First-principles data

tetragonal lithium zinc phosphate in I-4, no. 82 by r²SCAN -> effective mass of electrons 0.53 m_e
rhombohedral K2RbYI6 in R3, no. 146 by r²SCAN (remark: doubtful) -> hole effective mass mh* harmonically averaged over directions 1.361 m_e
trigonal Sc3LuO6 in P3m1, no. 156 by r²SCAN -> formation energy per atom -3.74 eV atom⁻¹
trigonal YAl2S3 in P-3m1, no. 164 by LDA -> density of states N(E) averaged over approximately EF ± 0.2 eV 0.373 states/eV per atom
tetragonal In2BP3 in I-4m2, no. 119, biaxially strained by -0.5% in the (001) plane by M11 -> calculated band gap 5.39 eV
La2PtAl3 in R-3m, at 0.5 GPa by PET-MAD-S 1.6 (machine-learned potential) (remark: without LO-TO splitting) -> highest phonon wavenumber at q = 0 (without LO–TO splitting) 295 1/cm
tetragonal CaCuTeF in P4/nmm, no. 129, +1.5% biaxial strain parallel to (001), zero out-of-plane strain by r²SCANh -> calculated band gap 2.71 eV
orthorhombic Zr2ZnGa5 in Cmmm, no. 65 by PBEsol -> density ρ 7.352 g/cm3, mean nearest-neighbour distance 2.728 angstrom, cell length a 5.488 angstrom, cell parameter along the b axis 8.948 angstrom, c 5.487 angstrom, mean bond length between the Zr site and its 12 nearest neighbours 2.889 angstrom
tetragonal VIr5 in P4/mmm, no. 123 by MACE-MPA-0 (machine-learned potential) -> formation energy per atom -0.17 eV atom⁻¹
tetragonal PtAu3 in P4/mmm, no. 123 by OFR2 -> density of states N(E) averaged over approximately EF ± 0.4 eV 0.453 states/eV per atom
spinel zinc gallate, uniaxially strained by -1% along [111] by LC-ωPBE -> calculated smallest direct gap 10.10 eV
tetragonal Pt2CdAl in P4/mmm, no. 123 by PBEsol+SOC -> volume 15.4 A^3/atom